Simulation summary

Within HSE06, a Cu antisite on the Y site in YCuS2 (yttrium copper sulfide) [Pnma] (remark: further charges may be stable) is found to have an ε(2−/1−) − Ev of 0.71 eV and an Ec − ε(2−/1−) of 1.95 eV.